crystal; symmetry; case; method; remark; electron work function [eV]
CrRuIrGa; -; thin (110)-oriented layer, about 10 Å thick; v2-sregTM; not the ground state; 4.70
V4WRu; P4/mmm; (101) surface, 11.3 Å film; GGA-PBEsol; -; 3.93
RhSn (10-10) surface; P6₃/mmc; 10.1 Å film; HSE06; doubtful; 4.17
Pt₈In (001) surface; I4/mmm; 5.9 Å film; r²SCAN; -; 5.50
Zr₃N₂ (100) surface; Immm; 9.8 Å film; HSE06; -; 3.00
Ca₂AlF₈ (100) surface; C2/m; 4.4 Å film; HISS; -; 8.22
Ti₄CuZn; -; thin (110)-oriented layer, about 10 Å thick, with Au for the outermost Cu; r²SCAN; doubtful: the cells may be in different spin or electronic states, so their differences needn't come from the stated change; 4.02
PtAg3; -; (11-20) film, about 8 Å thick ({110} on the underlying cubic axes); MS1; -; 4.25
MgHf₂C (11-20) surface; R3m; 4.9 Å film; HISS; -; 3.31
TaW₂Mo; -; thin (010)-oriented layer, about 11 Å thick (on the ordered crystal's own axes); HSE06; -; 4.81
BaPtGa (001) surface; P2₁3; 10.2 Å film; r²SCAN; -; 2.88
Nb₅Se₄ (110) surface; I4/m; 13.9 Å film; r²SCAN; -; 3.74
InBi₂Te₄; R-3m; two-dimensional crystal, 1 layer; r2SCAN+D4; -; 4.76
HfNbCN (11-20) surface; P3m1; 6.2 Å film; r2SCAN+SOC; -; 3.96
Y₅RuAg₄; -; thin (101)-oriented layer, about 10 Å thick (on the ordered crystal's own axes), with Au for the outermost Ag; MGGAC; -; 3.57
Ta5Mo2; C2/m; (001) surface, 21.5 Å film; GGA-PBEsol; -; 3.83
Pt₇Ag₂ (0001) surface; P-31m; 13.8 Å film; GGA-PBEsol; -; 5.83
Rh₂Co; -; thin (0001)-oriented layer, about 13 Å thick ({111} on the underlying cubic axes); HSE12s; doubtful; 5.00
SnAs (100) surface; I4mm; 5.9 Å film; WC; -; 4.58
Ga3TeSeS; -; Cd substituting for Ga (next to 1 Ga and 3 Se) in a sheet, 1 in 18; r²SCAN; doubtful: the k-mesh, or the interpolation on it, may be too coarse; 5.45
BaLa₂Pt (11-20) surface; R-3m; 4.2 Å film; GGA-PBEsol; -; 2.73
LaNiGe₂ (001) surface; Cmcm; 6.3 Å film; r²SCAN; -; 3.82
V₄InGaC₂ (11-20) surface; P-6m2; 4.4 Å film; HSEsol; -; 4.28
ZrTaSnSe6; Cm; sheet, 2 layers; HSE06+D3(BJ); doubtful; 5.36
Sc3PdAl3Si2; P-62m; (10-10) surface, 22.8 Å film; GGA-PBEsol; -; 3.35
Hf₄BiAsP₂ (11-20) surface; P-6m2; 5.6 Å film; HISS; -; 4.06
BaAuGe; P-6m2; (11-20) surface, 6.7 Å film; HSE06; -; 3.01
Zr₃Fe₂Au; -; thin (101)-oriented layer, about 9 Å thick (on the ordered crystal's own axes), with Mn for the outermost Fe; GGA-PBEsol; -; 3.79
WCo₈ (001) surface; I4/mmm; 3.5 Å film; r²SCAN; -; 4.51
Ti₃TaNb₂Ru₆ (10-10) surface; P-3m1; 3.8 Å film; r²SCAN; -; 4.00
CuInSn (101) surface; P4₂/mmc; 7.3 Å film; HSE12; -; 4.16
Rb₂PdPtO₄ (010) surface; Amm2; 9.7 Å film; HSE06; -; 3.84